HSE06 ΔSCF on r2SCAN+rVV10 geometries run on α-cristobalite SiO2(101) surface with 4.9 single silanol groups per nm², O atom (in C4H12NOSi; bonded to C and Si; accepting an H bond from O) of the adsorbed product of the step O-SiMe2(NMe2)* + N2O → O-SiMe(NMe2)(OMe)* + N2 (earlier: SiMe2(NMe2)2 binds at O-H and loses NMe2 as HNMe2), adsorbate coverage of 0.61 per nm² (remark: its lab check passed, but had no case like this; the product may have lower forms) finished: BE(O 1s) relative to E_vac of the surface prior to adsorption (single-line experimental calibration) = 538.34 eV, O 1s chemical shift referenced to the substrate's own O 1s line = 0.39 eV